Computed values

| formula | symmetry | system | theory | energy relative to the P2/m order with 67% unlike pairs [meV/atom] |
|---|---|---|---|---|
| PtSeS | P2/m | P2/m order with 58% unlike pairs | rev-vdW-DF2 | 1.988 |